Compound & Space group & Case & Functional & Remark & Result \\
\hline
a-In-Zn-O (cation ratio In:Zn = 2:1) & - & O atom (bonded to 1 In and 2 Zn; 3.46 Å from the defect) at an O vacancy holding one H (charge +1; as H on metal; the missing O was bonded to 3 In and 1 Zn; nearest metals In at 2.0 Å, Zn at 2.2 Å, In at 2.2 Å, In at 2.7 Å and Zn at 3.3 Å) & HSE06 on r²SCAN geometries & such values missed their lab check; a learned potential made the glass & NQCC C_Q for ¹⁷O 2.49 MHz \\
reaction H2* → 2 H* on Si-terminated MnP-type RhSi(011) (axes b < a < c) precovered with 8.8 Cl per nm² & - & 1.58 nm² cell & r²SCAN+rVV10//rev-vdW-DF2 & not checked against measurements & Δ$_{r}$E for separately adsorbed species -0.70 eV \\
CO adsorbed on bare Au(111) & - & coverage 0.86 per nm², intact & rev-vdW-DF2 & the real surface's reconstruction is left out & closest bonding distance of adsorbate C to surface Au 2.02 Å \\
Ni$_{2}$Si & Pnma, no. 62 & Co at an interstitial site ($\mathrm{Co_{i}}$) & RPBE on r²SCAN geometries & not checked against measurements; it pushes an atom of Ni off its site & E$_{sol}$(Co) vs. bulk Co 2.99 eV \\
Cl$_{2}$ adsorbed on Si$_{0.5}$Ge$_{0.5}$(100) with OH on the Si and H on the Ge of each dimer, on alternate sides of the row & - & coverage 0.82 per nm², reacted: split into Cl (on Ge) and Cl (on Si), 1 Cl-Cl bond opened & HSE06-D3//r²SCAN+rVV10 & not checked against measurements; one random arrangement of the alloy; other products may be lower & E$_{ads}$ for reactive adsorption from the gas phase (negative if exothermic) -3.74 eV \\
the reaction 2 Co(acac)2(g) + 7 SiCl4(g) → Co2Si(s) + 6 SiCl2(g) + 6 C2H2(g) + 8 CO(g) + 16 HCl(g) & - & acac: acetylacetonate & optB88-vdW//rev-vdW-DF2 & this method missed its lab check, putting depositions too far uphill & E$_{elec}$(products) − E$_{elec}$(reactants) 45.71 eV; Δ$_{r}$G at 200 °C, p$_{i}$ = 1 bar for every gas 22.30 eV; Δ$_{r}$G at 300 °C, p$_{i}$ = 1 bar for every gas 18.06 eV; Δ$_{r}$G at 400 °C, p$_{i}$ = 1 bar for every gas 13.82 eV \\
amorphous In-Ga oxide (In:Ga = 2:1) & - & O atom (bonded to 1 In and 2 Ga; 2.79 Å from the defect) at interstitial H (charge -1; as H on metal; nearest metals In at 1.8 Å, In at 2.0 Å, Ga at 2.4 Å, Ga at 3.3 Å and Ga at 3.6 Å) & HSE06 on r²SCAN geometries & such values missed their lab check; a learned potential made the glass; usually not the lowest form at this charge; the sign means little, as η is near 1 & NQCC C_Q for ¹⁷O -3.74 MHz \\
β-Si$_{3}$N$_{4}$(0001) covered with NH$_{2}$ (6.0 nm⁻²) and NH (6.0 nm⁻²) & - & band of the rock of CH3 bonded to C (mixed with the C-C stretch of CH3 bonded to C; the 3rd highest in wavenumber of 4 such; 4 modes per cell) at the reacting site after the step N-H* + Mo(NtBu)2(NMe2)2 → N-Mo(NtBu)2(NMe2)* + HNMe2, 1.5 nm² cell & r²SCAN+rVV10 & such values missed their lab check in r2SCAN+rVV10; the product may have lower forms & harmonic vibrational frequency (intensity-weighted average) 923 cm^-1; harmonic wavenumber after deuteration (H → D) 740 cm^-1 \\